First-principles data

Q: What does HSE06 give for an O vacancy with added 2 F near the interface of amorphous Al2O3 on amorphous SiO2 (0.6 Å into the amorphous Al2O3 from interface 1) (remark: one site in one model; a lower structure may be missing; not checked against measurements)?
A: The binding energy (positive if bound) relative to 2 separate atoms of interstitial F 4.7 Å into the amorphous SiO2 (Fermi level at the VBM of amorphous Al2O3) is 1.36 eV.